DFT results

## CdSnO$_{3}$ (C2/m), same cell size and shape as ZnSnO$_{3}$
DFT (PBEsol) results
hole mass (harmonic mean over directions): 1.389 m_e

## alpha-Si$_{3}$N$_{4}$, (11$\bar{2}$0) biaxial strain, ε$_{∥}$ = +1%, ε$_{⊥}$ = 0
DFT (PBEsol) results
hole mass (harmonic mean over directions): 1.411 m_e
energy relative to the unstrained cell: 3.544 meV/atom
mean in-plane stress, positive in tension: 5.305 GPa

## Pb$_{2}$HfTiO$_{6}$ (Fm$\bar{3}$m), +2.4% uniaxial deformation along [110]
DFT (PBEsol) results
remark: doubtful
hole mass (harmonic mean over directions): 0.440 m_e

## SrPbTi2O6 (I-42m)
DFT (PBE) results
remark: doubtful
hole mass (harmonic mean over directions): 1.749 m_e

## Hf$_{3}$ZrO$_{8}$ (P$\bar{4}$m2), uniaxial strain ∥ [100]: +1.5%, transverse dimensions constant
DFT (PBE) results
remark: doubtful: the differences between the cells may be largely numerical noise or rounding
hole mass (harmonic mean over directions): 1.562 m_e

## Mg$_{4}$SSe$_{2}$Te (Amm2)
DFT-LDA results
hole mass (harmonic mean over directions): 0.449 m_e
shear modulus (Hill average): 15.20 GPa
Young's modulus (Hill average): 41.31 GPa
Poisson's ratio (Hill average): 0.359
longitudinal speed of sound in a polycrystal: 4.580 km/s

## Ga$_{2}$InPAs$_{2}$ (I$\bar{4}$m2)
DFT (PBEsol) results
hole mass (harmonic mean over directions): 0.068 m_e

## Ba$_{3}$ZrHf$_{2}$O$_{9}$ (P$\bar{3}$m1)
DFT (PBEsol) results
remark: doubtful
hole mass (harmonic mean over directions): 1.209 m_e

## Y$_{2}$CdSe$_{4}$ (Fd$\bar{3}$m), external pressure of 2 GPa
RPBE results
hole mass (harmonic mean over directions): 0.354 m_e

## ScSn$_{2}$BiO$_{6}$ (Imm2), (001) biaxial strain, ε$_{∥}$ = -4.5%, ε$_{⊥}$ = 0
DFT (PBE) results
hole mass (harmonic mean over directions): 0.717 m_e
energy relative to the unstrained cell: 48.79 meV/atom
mean in-plane stress, positive in tension: -12.18 GPa

## In$_{2}$GaAlO$_{6}$ (R3), uniaxial strain ∥ [1$\bar{1}$00]: +2.4%, transverse dimensions constant
DFT (PBE) results
remark: doubtful
hole mass (harmonic mean over directions): 1.683 m_e

## Ba$_{2}$AlTaO$_{6}$ (P4/mmm)
LAK results
hole mass (harmonic mean over directions): 1.490 m_e

## Cd$_{3}$ZnTe$_{2}$Se$_{2}$ (Cmm2), (010) biaxial strain, ε$_{∥}$ = +1%, ε$_{⊥}$ = 0
DFT (PBEsol) results
hole mass (harmonic mean over directions): 0.096 m_e

## Pb$_{2}$ZrSnSe$_{6}$ (Cm), +1.5% shear deformation between [100] and [010]
DFT (PBEsol) results
hole mass (harmonic mean over directions): 0.815 m_e
energy relative to the unstrained cell: 0.232 meV/atom
shear stress: 0.161 GPa

## cubic perovskite BaTiO$_{3}$, (001) biaxial strain, ε$_{∥}$ = +1.5%, ε$_{⊥}$ = 0
r2SCAN meta-GGA results
remark: doubtful
hole mass (harmonic mean over directions): 1.148 m_e

## WMoS$_{3}$Se (P3m1), (0001) plane strained biaxially by +2.4%
DFT (PBEsol) results
hole mass (harmonic mean over directions): 0.667 m_e

## phosgenite-type Pb$_{2}$CO$_{3}$Br$_{2}$, external pressure of 5 GPa
WC results
hole mass (harmonic mean over directions): 0.713 m_e

## WMoO$_{6}$, isolated sheet, uniaxially strained in-plane by +1%, normal to a shortest lattice vector
DFT (PBE) results
hole mass (harmonic mean over directions): 1.264 m_e
energy relative to the unstrained cell: 0.497 meV/atom
uniaxial stress, positive in tension: 1.178 N/m

## Li5SbO (F-43m), on the lattice of Li5BiO
r2SCAN meta-GGA results
hole mass (harmonic mean over directions): 0.314 m_e

## M'-LuTaO4 (P2/c), +1.5% uniaxial strain along [010], other dimensions held
LAK results
hole mass (harmonic mean over directions): 1.873 m_e

## InGa$_{5}$P$_{3}$As$_{3}$ (Cm), (001) plane strained biaxially by -0.75%
DFT (PBEsol) results
hole mass (harmonic mean over directions): 0.157 m_e
energy relative to the unstrained cell: 1.175 meV/atom
mean in-plane stress, positive in tension: -1.052 GPa

## Ga$_{3}$AlN$_{4}$ (P3m1), +1.6% uniaxial deformation along [0001]
PBEsol+D3 results
hole mass (harmonic mean over directions): 0.488 m_e
energy relative to the unstrained cell: 3.124 meV/atom
uniaxial stress, positive in tension: 5.678 GPa

## Sc$_{5}$Al$_{2}$N$_{7}$ (C2/m)
DFT (PBE) results
hole mass (harmonic mean over directions): 0.403 m_e

## laffittite (AgHgAsS$_{3}$), (001) plane strained biaxially by -0.5%
PBE+D3 results
hole mass (harmonic mean over directions): 1.116 m_e